{"formula": "TiAl3", "sg": "I4/mmm", "case": "iridium atom occupying a titanium lattice site (IrTi)", "xc": "DFT (r2SCAN)", "Bader charge of Ir [e]": -3.45, "magnetic moment of Ir [μB]": 0.0, "relaxation volume [Å³]": -6.4, "shortest Ir-Al distance [Å]": 2.66}
{"formula": "gaseous WH2F4", "case": "name: tetrafluorodihydridotungsten", "xc": "ωB97M-V//ωB97X-D3(BJ)", "change in the cation's energy on relaxing from the neutral's geometry (the cation is rearranged) [eV]": -3.12, "change in the anion's energy on relaxing from the neutral's geometry [eV]": -0.50}
{"formula": "amorphous In-Ga-Zn-O (In:Ga:Zn = 5:1:6)", "case": "Zn atom (bonded to 5 O; 3.84 Å from the defect) at an O vacancy (charge +2; the missing O was bonded to 2 In and 1 Zn; nearest metals Zn at 2.1 Å, In at 2.4 Å, In at 2.4 Å, Zn at 3.0 Å and In at 3.3 Å)", "xc": "DFT (r2SCAN)", "remark": "not checked against measurements; a learned potential made the glass; includes a lasting rearrangement of the glass; without the cell's charged background, about 0.2 eV higher per unit of positive charge; with the core hole its sign may differ", "initial-state Zn 1s binding-energy shift (relative to its element's mean in the defect-free film) [eV]": -0.22, "initial-state Zn 1s binding-energy shift (relative to the same atom without the defect) [eV]": 0.04}
{"formula": "ordered Hf0.5Zr0.5O2", "sg": "Pc", "case": "complex of an oxygen vacancy and a carbon atom occupying an oxygen lattice site (VO–CO), polar orthorhombic phase, Hf and Zr in alternate (001) planes, charge +1, spin 1/2, on the O site with 2 Hf and 2 Zr at a mean 2.19 Å and the O site with 2 Hf and 2 Zr at a mean 2.19 Å, about C1 symmetry, nucleus: O with 2 Hf at 2.06 to 2.12 Å and 1 Zr at 2.11 Å, 2.83 Å from the atom with the most spin", "xc": "hybrid DFT (HSE06)", "remark": "this charge is never the stable one", "net p spin on the atom (in its PAW sphere) [electrons]": 0.020}
{"formula": "Ru(10-15) surface reaction cyclo[C(CHC)CCCHCH](ad) → cyclo[CCCCHCH](ad) + CHC(ad)", "xc": "r2SCAN+rVV10//rev-vdW-DF2", "remark": "the same calculation in rev-vdW-DF2 missed its lab check", "activation barrier from the adsorbed reactant [eV]": 1.21}
{"formula": "amorphous In-Ga-Zn oxide (In:Ga:Zn = 1:4:1)", "case": "In atom (bonded to 6 O; 2.79 Å from the defect) at interstitial H (charge -1; as a hydroxyl; nearest metals Ga at 2.4 Å, Zn at 2.6 Å, In at 2.8 Å, In at 2.9 Å and Ga at 3.2 Å)", "xc": "DFT (r2SCAN)", "remark": "such values missed their lab check, which had only other elements; a learned potential made the glass; metals trap two of the electrons, and in HSE06 such forms are almost never as stable as charge +1; the sign means little, as η is near 1", "quadrupole coupling C_Q of ¹¹⁵In [MHz]": 128, "field-gradient asymmetry η": 0.92}
{"formula": "amorphous In-Ga-Zn oxide (In:Ga:Zn = 2:2:1)", "case": "98 O atoms, defect-free, quenched sample 7", "xc": "DFT (r2SCAN)", "remark": "not checked against measurements; a learned potential made the glass", "mean initial-state O 1s binding-energy shift (of the 6 bonded to 2 Ga and 1 Zn, relative to the mean of all) [eV]": -0.01, "mean initial-state O 1s binding-energy shift (of the 7 bonded to 3 Ga, relative to the mean of all) [eV]": 0.30, "mean initial-state O 1s binding-energy shift (of the 3 bonded to 1 Ga and 2 Zn, relative to the mean of all) [eV]": -0.34, "mean initial-state O 1s binding-energy shift (of the 13 bonded to 2 In and 1 Ga, relative to the mean of all) [eV]": -0.18, "mean initial-state O 1s binding-energy shift (of the 4 bonded to 2 In and 2 Ga, relative to the mean of all) [eV]": -0.20, "mean initial-state O 1s binding-energy shift (of the 7 bonded to 2 In, 1 Ga and 1 Zn, relative to the mean of all) [eV]": 0.11}
{"formula": "amorphous In-Ga-Zn-O (In:Ga:Zn = 4:2:3)", "case": "In atom (bonded to 6 O; 3.92 Å from the defect) at interstitial H (charge +1; as a hydroxyl; nearest metals In at 2.6 Å, In at 2.7 Å, Zn at 2.9 Å, In at 3.2 Å and In at 3.3 Å)", "xc": "LAK on r2SCAN geometries", "remark": "such values missed their lab check, which had only other elements; a learned potential made the glass", "quadrupole coupling C_Q of ¹¹⁵In [MHz]": -161}
{"formula": "fluorinated β-Ga2O3(010), with 11.6 F per nm²", "case": "reaction Ga* + 3 F* + H2O(g) → Ga vacancy + GaF2(OH)(g) + HF(g) at a top Ga atom (originally bonded to 3 F and 2 O), 1.37 nm² cell", "xc": "rev-vdW-DF2//r2SCAN+rVV10", "remark": "r2SCAN+rVV10 missed its lab check on which materials etch; the surface is metastable, as it has a lower form", "overall reaction energy per atom removed [eV]": 4.13}
{"formula": "baddeleyite-type HfO2", "case": "complex of hydrogen in an interstitial position and a nitrogen atom occupying an oxygen lattice site (H_i–N_O), at the O site with 4 Hf neighbors (average distance 2.20 Å), spin moment 1 μB in the -1 charge state and 0 μB in the -2 charge state, with the -1 charge state in a metastable structure", "xc": "HISS", "remark": "one charge is never the lowest (negative U); the pair isn't bound at some charges; such values missed their lab check", "vertical emission energy if radiative (electron capture at charge -1) [eV]": 0.99, "vertical photoionization energy (electron release from charge -2) [eV]": 5.01}
{"formula": "a Si dangling bond (backed by two Si and one O) near the interface of HfO2/SiO2 on Si(001)", "case": "0.5 Å into the Si from interface 4, the lower (001) face of Si against SiO2, total charge 0, reaction: Si-H + H2O → Si-OH + H2", "xc": "RPBE + transition-state theory with a kT/h prefactor", "remark": "one path at one site in one model; more than one step, with one saddle converged; the products have a lower arrangement; not checked against measurements", "log10 of the zero-point-corrected reverse rate per second (at 125 °C)": -3.6, "log10 of the zero-point-corrected reverse rate per second (at 400 °C)": 3.4}
{"formula": "non-polar orthorhombic (Pbcn) HfO2 with N on 3.12% of the anion sites and compensating vacancies on 1.56% of the O sites", "case": "stress-free, Hf32O61N2 cell", "xc": "DFT (r2SCAN)", "remark": "not checked against measurements", "energy relative to the polar Pca21 phase [meV per formula unit]": 50.8}
{"formula": "gas-phase dissociative electron attachment e⁻ + AlMe(OH)2 → AlMe(OH) + OH⁻", "xc": "ωB97M-V//ωB97X-D3(BJ)", "remark": "not checked against measurements", "thermochemical threshold energy at 0 K [eV]": 3.89}
{"formula": "2H-WS2", "case": "complex of a nitrogen atom occupying a sulfur lattice site and a chlorine atom occupying a sulfur lattice site (NS–ClS), 2H polytype, at the measured lattice, charge 0, C3v symmetry, local vibrational mode: the 3rd highest of 3, mostly of atoms other than the defect's N, in a phonon gap", "xc": "DFT (r2SCAN)", "share of the mode's kinetic energy (on a W 2.00 Å from the defect's N, the highest in share of 3 such)": 0.27, "share of the mode's kinetic energy (on a W 2.00 Å from the defect's N, the 2nd highest in share of 3 such)": 0.27, "share of the mode's kinetic energy (on a W 2.00 Å from the defect's N, the 3rd highest in share of 3 such)": 0.24, "share of the mode's kinetic energy (on the defect's N)": 0.02}
{"formula": "an antiparallel bilayer of HfSe2 in AbC AcB stacking", "case": "at +4% biaxial strain, sites lettered from the bottom, anions in capitals", "xc": "rev-vdW-DF2", "remark": "not checked against measurements; sensitive to the choice of valence shells", "interlayer spacing between the facing atomic planes [Å]": 3.116}
{"formula": "bare TiN(100) surface", "case": "As atom (bonded to 3 H, and to Ti of the surface) of intact adsorbed AsH3, surface coverage 0.86 nm⁻²", "xc": "r2SCAN ΔSCF on r2SCAN+rVV10 geometries", "remark": "its lab check passed, but had no case like this; its calibration, in a metal, may not carry over", "core-level As 3d5/2 binding energy (from the Fermi level, calibrated to one measured line) [eV]": 43.76}